First-principles data

[r²SCAN] Co2U3Si7 (space group Cmmm): average Bader volume of U = 19.5 Å3, average Bader volume of Co = 13.7 Å3, average Bader volume of Si = 15.8 Å3
[r2SCAN+rVV10] Sn5TeSe5 (space group C2/m): occupation n_5s per Sn atom = 1.8, mean energy of the filled tin 5s states measured from the Fermi level = -6.24 eV, occupation n_5p per Sn atom = 1.9, occupation n_5s per Te atom = 1.7, mean energy of the filled tellurium 5s states measured from the Fermi level = -11.72 eV, occupation n_5p per Te atom = 4.2
[r²SCAN] VHfB4 (space group P6/mmm): volume = 8.8 Å³ per atom
[r2SCAN+rVV10] NpYLi2Cl8 (space group P2/m): net magnetic moment μ = 0.33 Bohr magnetons per atom
[r2SCAN+rVV10] C16H14Cl2O3 (space group P21): conduction-band effective mass along a = 3.0 m_e, conduction-band effective mass along c = 42 m_e
[HSE06] WNa2CsBr8 (space group P-1): maximum absolute site-projected moment within W spheres = 0.67 μB
[r²SCAN] SrCu9Sn4 (space group I4/mcm): density of states at the Fermi energy including spin-orbit interaction = 0.19 per eV per atom
[r²SCAN] La8RhIr3Au4 (space group R-3m): occupation n_5d per La atom = 2.1, mean energy of the filled lanthanum 5d states measured from the Fermi level = -2.51 eV, occupation n_4f per La atom = 0.2, mean energy of the filled lanthanum 4f states measured from the Fermi level = -2.19 eV, occupation n_4d per Rh atom = 8.4, mean energy of the filled rhodium 4d states measured from the Fermi level = -2.34 eV
[r²SCAN] Zr6Rh7Ga16 (space group Fm-3m): occupation n_4p per Ga atom = 2.1, mean energy of the filled gallium 4p states measured from the Fermi level = -3.61 eV
[r²SCAN] Cu2LaSbAs (space group P4/nmm): bandgap calculated with spin–orbit coupling (SOC) = 0.00 eV
[r²SCAN] AgSn4(PO4)6 (space group P-1): occupation n_4d per Ag atom = 9.5, centroid of the occupied Ag 4d PDOS (E_VBM = 0) = -2.24 eV, occupation n_5s per Sn atom = 0.6, centroid of the occupied Sn 5s PDOS (E_VBM = 0) = -8.27 eV, occupation n_5p per Sn atom = 0.9, centroid of the occupied Sn 5p PDOS (E_VBM = 0) = -5.67 eV
[r²SCAN] GaRu3Y3 (space group Cmcm): Vzz at the Ga nucleus = 12.2 ×10²¹ V/m², quadrupole asymmetry parameter for gallium = 0.56, magnitude of e²qQ/h at the Ga site = 50.4 MHz, position of the highest-frequency peak in the gallium NQR spectrum = 26.5 MHz